a-InGaZnO4 at a low density of 4.75 g/cm³, Ga atom (neighbours O at 1.83, 1.85 and 1.92 Å; H at 1.61 Å; nearest metal In at 2.90 Å; 1.61 Å from the defect) at interstitial H (charge -1; as H on metal; nearest metals Ga at 1.6 Å, In at 2.2 Å, Zn at 3.5 Å, Zn at 3.8 Å and In at 4.0 Å) by r2SCAN ΔSCF (remark: not checked against measurements; a learned potential made the glass; usually not the lowest form at this charge; without the cell's charged background, about 0.2 eV higher per unit of positive charge) -> ΔBE(Ga 2p) relative to the Ga mean in the defect-free film -0.02 eV